DFT results

Within rev-vdW-DF2//r²SCAN+rVV10, Mo(CO)6 adsorbed on a full inhibitor layer of methanesulfonic acid (bound by MeSO3H → CH3SO3* + ½ H2; 5.6 per nm²), less one molecule per cell, on bare TiN(100) (1.78 nm² cell) (remark: not checked against measurements) is found to have an energy of molecular adsorption, with negative values meaning bound of -0.67 eV. Tetrakis(ethylmethylamido)hafnium adsorbed on chlorine-functionalized SiO2(101) in the α-cristobalite phase with 4.9 Cl per nm² (1.63 nm² supercell) was studied in r²SCAN+rVV10 (remark: not checked against measurements), where its energy of molecular adsorption, with negative values meaning bound equals -0.70 eV.